First-principles data

Al₄CON₂ (space group I4̄2m) by r²SCAN (remark: signs depend on the cell's orientation) → piezoelectric strain coefficient (d14) -2.2 pC/N, piezoelectric strain coefficient (d36) -1.9 pC/N
MoSeS (space group P-6m2), electrons by HSE06 + SOC → highest power factor over relaxation time (300 K) 8.8 ×10¹⁰ W/(m K² s), highest power factor over relaxation time (600 K) 16 ×10¹⁰ W/(m K² s), highest power factor over relaxation time (900 K) 23 ×10¹⁰ W/(m K² s)
MoTe₂O₇ (space group P2₁/c), evaluated at temperature T = 300 K by r²SCAN → cubic forces at classical thermal displacements percent of harmonic 14, four phonon percent of heat carrying phonons scattering 12, tunnelling percent of conductivity 24
RbGaPH (space group P3m1) by r²SCAN → rms displacement along one axis at 298 K (Rb) 0.154 Å, rms displacement along one axis at 298 K (Ga) 0.103 Å, rms displacement along one axis at 298 K (P) 0.110 Å, rms displacement along one axis at 298 K (H) 0.185 Å
InGa2N3 (space group Cmc21) by r²SCAN → rms displacement along one axis at 298 K (In) 0.066 Å, rms displacement along one axis at 298 K (Ga) 0.061 Å, rms displacement along one axis at 298 K (N) 0.066 Å
Na₄FeO₃ (space group Cc) by r²SCAN+U → spontaneous polarisation 24.6 μC/cm², switching barrier upper bound 17.9 meV/atom
zircon-type ytterbium arsenate, evaluated at temperature T = 600 K by r²SCAN → median free path (heat carriers) 19 nm, median speed (heat carriers) 3.0 km/s, median lifetime (heat carriers) 6.2 ps
Ba₂NdAlO₅ (space group P2₁) by r²SCAN (remark: signs depend on the cell's orientation) → electrons' part of the Pockels coefficient (r22) 0.70 pm/V, electrons' part of the Pockels coefficient (r61) -0.38 pm/V, electrons' part of the Pockels coefficient (r12) -0.38 pm/V, electrons' part of the Pockels coefficient (r43) -0.32 pm/V, electrons' part of the Pockels coefficient (r32) -0.33 pm/V, electrons' part of the Pockels coefficient (r52) -0.13 pm/V
ZnAl4As4Se (space group R3m) by r²SCAN → mean on site force constant (Zn) 94 N/m, mean on site force constant (Al) 162 N/m, mean on site force constant (As) 178 N/m, mean on site force constant (Se) 135 N/m
Sr₂PO₃N (space group Pnma) by r²SCAN → bulk modulus 88 GPa
SrLa₂S₂F₄ (space group I4/mmm), conduction electrons by r²SCAN + SOC → Seebeck coefficient at 300 K (doping 1e+18 per cm³) -465 μV/K, Seebeck coefficient at 300 K (doping 1e+19 per cm³) -271 μV/K, Seebeck coefficient at 300 K (doping 1e+20 per cm³) -104 μV/K
LaY₃Sc₄O₁₂ (space group Pm) by r²SCAN → highest phonon frequency 695 cm-1, highest longitudinal phonon frequency at gamma 695 cm-1, mean phonon frequency 332 cm-1, Debye temperature of the mean phonon frequency 636 K, widest phonon gap 34 cm-1, zero point energy 61.7 meV/atom
MgGeB₂O₆ (space group C2/c) by r²SCAN → isochoric specific heat at 298 K 0.672 J/(g K)
GeSeS (space group P2₁/c), conduction electrons by HSE06 + SOC → Seebeck coefficient at 900 K (doping 1e+18 per cm³) -652 μV/K, Seebeck coefficient at 900 K (doping 1e+19 per cm³) -455 μV/K, Seebeck coefficient at 900 K (doping 1e+20 per cm³) -262 μV/K, Seebeck coefficient at 900 K (doping 1e+21 per cm³) -102 μV/K
C₂H₈ONI (space group P1̄) by r²SCAN+rVV10 → rms displacement at 298 K (C, a) 0.196 Å, rms displacement at 298 K (C, b) 0.171 Å, rms displacement at 298 K (C, c) 0.181 Å, rms displacement at 298 K (H, a) 0.248 Å, rms displacement at 298 K (H, b) 0.235 Å, rms displacement at 298 K (H, c) 0.241 Å
molybdenum iron boride (space group P4/mbm) by r²SCAN → highest phonon frequency 745 cm-1, mean phonon frequency 358 cm-1, Debye temperature of the mean phonon frequency 687 K, widest phonon gap 157 cm-1, zero point energy 66.6 meV/atom, isochoric specific heat at 298 K 0.356 J/(g K)
potassium hydrogen disulfate (space group P2₁/c) by r²SCAN → static permittivity 5
Bi₂OSe₂ (space group Cmc2₁) by HSE06 + SOC → undoped Seebeck coefficient (600 K) -288 μV/K, undoped Seebeck coefficient (900 K) -213 μV/K
strontium dodecahydro-closo-dodecaborate (space group P31c) by r²SCAN → rms displacement along one axis at 0 K (Sr) 0.048 Å, rms displacement along one axis at 0 K (B) 0.063 Å, rms displacement along one axis at 0 K (H) 0.135 Å
Ba₂YBiO₆ (space group C2/m), evaluated at temperature T = 300 K by r²SCAN → lattice thermal conductivity (a) 1.5 W/(m K), lattice thermal conductivity (b) 1.7 W/(m K), lattice thermal conductivity (c) 1.8 W/(m K)
defect chalcopyrite zinc gallium selenide, mobile holes (h⁺) by r²SCAN + SOC → highest power factor over relaxation time (with a coefficient of at least 100 microvolt per K, 300 K) 9.2 ×10¹⁰ W/(m K² s)
MgCr2F12 (space group P-1) by r²SCAN+U+rVV10 → net moment 0.1 μB per atom
ilmenite-type CuVO₃ (space group R3̄) by r²SCAN → rms displacement along one axis at 298 K (Cu) 0.093 Å, rms displacement along one axis at 298 K (V) 0.073 Å, rms displacement along one axis at 298 K (O) 0.084 Å
Ni2Mo3O8 (space group P63mc) by r²SCAN+U and HSE06 → static permittivity 11